Compound	Space group	Theory	Result
orthorhombic Rb₂NaZnCl₅	Cmc2₁, #36	r2SCAN+rVV10	hole mass (along a) 1.3 m_e; hole mass (along c) 20 m_e
monoclinic In₆Ga₅Sn	C2/m, #12	DFT (r2SCAN)	electrons per atom (filled shells, In 5s) 1.2; band centre from the Fermi level (filled shells, In 5s) -4.92 eV; electrons per atom (filled shells, In 5p) 1.7; band centre from the Fermi level (filled shells, In 5p) -3.89 eV; electrons per atom (filled shells, Ga 4s) 1.2; band centre from the Fermi level (filled shells, Ga 4s) -5.69 eV
Hf5Si3	I4/mcm	DFT (r2SCAN)	plasma frequency 2.47 eV; rms Fermi velocity 2.06 ×10⁵ m/s; resistivity times mean free path 18.1 ×10⁻¹⁶ Ω m²; lowest plasma frequency 2.10 eV; highest plasma frequency 2.63 eV; resistivity times mean free path along best axis 16.8 ×10⁻¹⁶ Ω m²
orthorhombic Rb₂MgZnBi₂	Ibam, #72	r2SCAN+rVV10	field gradient Vzz (Rb) 1.14 ×10²¹ V/m²; field gradient's asymmetry (Rb) 0.56; quadrupole coupling size (Rb) 3.69 MHz; highest NQR line (Rb) 1.94 MHz; field gradient Vzz (Mg) -0.32 ×10²¹ V/m²; field gradient's asymmetry (Mg) 0.10